Computed values

When a vacancy of Si next to interstitial H in zinc-blende SiGe (F-43m) (an ordered alloy, charge 0, Cs symmetry, local vibrational mode: the 2nd highest of 3, a bend or wag of H across its bond to Ge) is calculated with r2SCAN meta-GGA, the KE(defect H)/KE(mode) is 0.92 and the tilt of the defect H atom's oscillation direction away from ⟨110⟩ is 14 deg.
We ran rev-vdW-DF2 on an ordered monolayer of the sulfonic acid C18H38O3S (R-SO3H → RSO3* + H*, R = octadecyl, H* on a surface anion) on bare Cu2O(111) surface (remark: this kind of calculation missed its lab check; a non-stoichiometric surface may be more stable; at one density or more, not every molecule is bonded to the surface; at one density or more, protons moved, so the layer isn't quite the equation's product; at one density or more, includes a rearrangement of the surface) and found that its grafting density that minimizes the energy per molecule (candidates 3.23 and 4.84) is 3.23 molecules/nm².
We ran transition-state theory on CCSD(T)//PBE0-D3(BJ) on the gas-phase reaction SiMe3(NC4H8) + H2O → SiMe2(NC4H8)(OH) + CH4 (NC4H8: pyrrolidino) (remark: not checked against measurements; the barrier from the reactants' complex may be much higher) and found that its log10 of the rate per molecule in s⁻¹ at a co-reactant partial pressure of 100 Pa and 200 °C is -19.6, its log10 of the rate per molecule in s⁻¹ at a co-reactant partial pressure of 100 Pa and 300 °C is -15.8 and its log10 of the rate per molecule in s⁻¹ at a co-reactant partial pressure of 100 Pa and 400 °C is -13.2.
When the reaction CF3C2H4SH → C3H4F3S* + H* (by C-H scission) on bare Mo(110) surface (lateral cell area 1.12 nm², under 10 Pa of gas) is calculated with transition-state theory on rev-vdW-DF2//r2SCAN+rVV10 (remark: this method missed its lab check on sticking probabilities; assumes that the H is carried off; with estimated vibrations), the lg(r_net / s⁻¹) per site, competing pathways excluded, T = 150 °C is 4.3, the lg(r_net / s⁻¹) per site, competing pathways excluded, T = 250 °C is 4.3, the lg(r_net / s⁻¹) per site, competing pathways excluded, T = 350 °C is 4.3 and the lg(r_net / s⁻¹) per site, competing pathways excluded, T = 450 °C is 4.2.
We ran PBE0-D3(BJ)//ωB97X-D3(BJ) on the gas-phase dissociation PbOCl → PbCl + O (remark: not checked against measurements) and found that its BDE at 0 K is 2.64 eV.
When an In atom (bonded to 5 O at 2.11 to 2.17 Å) in amorphous In2O3 (quenched, defect-free, sample ID 4) is calculated with LAK on r2SCAN geometries (remark: such values missed their lab check, which had only other elements; a learned potential made the glass), the ¹¹⁵In quadrupole coupling C_Q (eQV_zz/h) is 277 MHz.
We ran r2SCAN molecular dynamics on the recoil ejection of SiF3 from the surface of H-terminated Si(111) (one H per surface Si) after addition of 5.2 HF per nm² (SiF3 group with 1 Si–Si back-bond and its Si at 1.13 Å below the outermost atom, launched as a whole with 6.271 eV along the outward normal, 1.15 nm² surface cell, T = 0 K, single trajectory) and found that its net rise of the SiF3 over the first 146.8 fs is 3.50 Å and its net rise of the SiF3 over the first 191.8 fs is 4.00 Å.
When an O atom (neighbours Ga at 1.86 Å (which has 4 O), Ga at 1.91 Å (5 O), In at 2.32 Å (6 O); 2.77 Å from the defect) at an O vacancy (charge +1; the missing O was bonded to 2 In and 2 Ga; nearest metals Ga at 1.8 Å, Ga at 1.9 Å, In at 2.6 Å, In at 2.9 Å and Ga at 3.4 Å) in amorphous oxide of In and Ga in the atomic ratio 2:1 is calculated with r2SCAN meta-GGA (remark: not checked against measurements; a learned potential made the glass; this form is never the stable one in HSE06), the one-third of the trace of the ¹⁷O hyperfine tensor is -29.1 MHz, the smallest-magnitude principal value of the ¹⁷O hyperfine tensor is -18.9 MHz, the principal ¹⁷O hyperfine coupling constant of intermediate magnitude is -19.1 MHz and the largest-magnitude principal component of the oxygen-17 hyperfine interaction is -49.5 MHz.